DFT results

palladium cadmium boride Pd6Cd2B in Fm-3m by r2SCAN => bulk modulus 157 GPa
silver cadmium tin telluride Ag2CdSnTe4 in I-42m by Boltzmann equation in r²SCAN => fractional contribution of intermode tunnelling to κ_ph at room temperature from the phonon Boltzmann equation in r2SCAN 6.98 %, r2SCAN Boltzmann-transport lattice thermal conductivity anisotropy (highest/lowest direction) at room temperature 1.15, worst-direction phonon thermal conductivity k_ph at room temperature (Boltzmann transport, r2SCAN) 1.16 W/m-K, mean relative spectral width of the phonon modes at room temperature from Boltzmann transport theory at the r²SCAN level 5.51 %, average lattice thermal conductivity at room temperature from the Boltzmann transport equation with r2SCAN 1.28 W/m-K
orthorhombic SrSnO3 in Pnma, temperature: 300, mass of: Sr, mass: 40.1 by Boltzmann equation in r²SCAN, with Sr's mass set to 40.1 => wave-like tunneling fraction of the lattice thermal conductivity at room temperature from the Boltzmann transport equation in r2SCAN with the mass of one element altered 10.59 %, four-phonon contribution to the total scattering rate of heat-carrying phonons at room temperature with one element's mass modified (BTE, r2SCAN) 12.1 %, phonon mean free path at 50% cumulative lattice thermal conductivity at room temperature (BTE, r2SCAN, one element's mass changed) 22.5 nm, κ_L along a at room temperature (BTE, r2SCAN, one element's mass modified) 5.65 W/m-K, r2SCAN lattice thermal conductivity κ_lat in the b direction at room temperature from the Boltzmann transport equation with one element's mass altered 5.67 W/m-K, phonon thermal conductivity in the c direction at room temperature from the BTE with r2SCAN force constants and one element assigned a different mass 5.68 W/m-K
As2OSe2 in P-1 by r²SCAN+rVV10 => net spin moment 0.00 Bohr magnetons per atom